{"compound": "rhombohedral In5NP3As (11-20) surface", "space_group": "R3m, No. 160", "system": "4.1 Å thick film", "method": "GGA-PBEsol", "E_surf [J/m²]": 0.44}
{"compound": "SrZnAsF", "system": "(100) film, about 8 Å thick, with Sb for the outermost As", "method": "HSEsol", "theoretical band-gap energy [eV]": 1.09}
{"compound": "trigonal ScNi2B", "space_group": "P3212, No. 153", "system": "cobalt-for-nickel substitution, 1 in every 18 substituted", "method": "HSE", "remark": "doubtful: it includes the strain energy of another functional's geometry", "substitutional energy [eV]": 0.84}
{"compound": "AgRhGeS4", "space_group": "Imma", "system": "As substituting for S (next to 1 Ag, 1 Ge and 2 Rh), 1 in 16", "method": "r²SCAN", "remark": "doubtful: the moment doesn't fit the electron count, so bands are partly filled on this k-mesh", "net magnetic moment of the simulation cell (spin only) [μB]": 0.554, "highest spin moment of any atom [μB]": 0.098}
{"compound": "monoclinic SnGe3Si", "space_group": "Cm, No. 8", "system": "gallium-for-germanium substitution (site 4 of 6), 1 in every 18 substituted", "method": "HSE", "remark": "doubtful", "substitutional energy [eV]": 0.25}
{"compound": "hexagonal Hf4AuSnN2", "space_group": "P-6m2, No. 187", "system": "neutral antisite hafnium on the gold sublattice, supercell of 32 atoms", "method": "r2SCAN+D3(BJ)", "DOS within ~0.4 eV of EF [states/eV per atom]": 0.406}
{"compound": "monoclinic Hg2Be3Se3Te2", "space_group": "Cm, No. 8", "method": "PET-OMat-S (machine-learned potential)", "volume per atom [Å³/atom]": 24.1}
{"compound": "rutile SnO2", "space_group": "P42/mnm", "system": "(101) surface, 13.3 Å film", "method": "r²SCAN", "VBM depth below vacuum [eV]": 7.49, "expt.": "SnO2 (P42/mnm): ionisation energy 7.9 eV (valence band maximum relative to vacuum)"}
{"compound": "tetragonal NbSn2 (001) surface", "space_group": "I4/mmm, No. 139", "system": "4.6 Å thick film", "method": "GGA-PBEsol", "work function Φ [eV]": 4.18}
{"compound": "filled skutterudite BaFe4Sb12", "system": "zinc-for-iron substitution, 1 in every 8 substituted", "method": "PBEsol+DMFT", "largest local d moment surviving at long times in the paramagnet [μB]": 0.197, "maximum instantaneous local moment of a d shell [μB]": 1.658}
{"compound": "MoSi2-type Cr2Al", "system": "beryllium-for-aluminum substitution, 11.1% Be-doped", "method": "r²SCAN", "DOS within ~0.4 eV of EF [states/eV per atom]": 0.720}
{"compound": "rhombohedral ScMoO2 (11-20) surface", "space_group": "R-3m, No. 166", "system": "4.5 Å thick film", "method": "r2SCAN+rVV10", "remark": "doubtful: a missing or small moment may come from starting with too little spin, or none", "E_surf [J/m²]": 1.11}
{"compound": "monoclinic SrCa2PbTe4", "space_group": "P2/m, No. 10", "method": "HSE12s", "theoretical largest gap near EF [eV]": 2.642, "theoretical highest occupied to lowest unoccupied eigenvalue gap [eV]": 2.642}
{"compound": "TaPt14Cu", "space_group": "P4/mmm", "method": "PET-OMat-S (machine-learned potential)", "formation energy per atom [eV/atom]": -0.24}
{"compound": "KAgF3", "space_group": "Pnma", "system": "(100) surface, 9.2 Å film", "method": "AM05", "remark": "doubtful: it includes the strain energy of another functional's geometry", "E_surf [J/m²]": 0.24}
{"compound": "orthorhombic Li2AgAsSe2S2", "space_group": "Fmm2, No. 42", "method": "PET-MAD-S 1.6 (machine-learned potential)", "volume per atom [Å³/atom]": 22.4}
{"compound": "trigonal Ni2AgAl3", "space_group": "P3m1, No. 156", "method": "PET-OMat-S (machine-learned potential)", "formation energy per atom [eV/atom]": -0.19}
{"compound": "orthorhombic YLuAu6", "space_group": "Pmm2, No. 25", "method": "optPBE-vdW", "volume per atom [Å³/atom]": 20.1}
{"compound": "ScFeAl2", "space_group": "P4/mmm", "method": "r2SCAN+rVV10", "net magnetic moment μ [Bohr magnetons per atom]": 0.71}
{"compound": "HfPtNiZn", "space_group": "F-43m", "method": "LDA", "DOS within ~0.4 eV of EF [states/eV per atom]": 0.573}
{"compound": "trigonal Pt2Ge", "space_group": "P31m, No. 157", "system": "antimony-for-platinum substitution (10-fold site), 1 in every 18 substituted", "method": "r²SCAN", "substitutional energy [eV]": 1.05}
{"compound": "hexagonal NbCo (10-10) surface", "space_group": "P63/mmc, No. 194", "system": "4.3 Å thick film", "method": "GGA-PBEsol", "DOS within ~0.2 eV of EF [states/eV per atom]": 1.442, "spin polarization near EF [%]": -12.23, "highest spin moment of any atom [μB]": 0.820}
{"compound": "CaBi2S4", "system": "neutral vacancy on the bismuth sublattice in a sheet, supercell of 28 atoms", "method": "HSE", "remark": "doubtful", "VBM depth below vacuum [eV]": 6.40}
{"compound": "orthorhombic MnNiGe", "space_group": "Pnma, No. 62", "method": "r²SCAN", "net magnetic moment μ [Bohr magnetons per atom]": 1.09}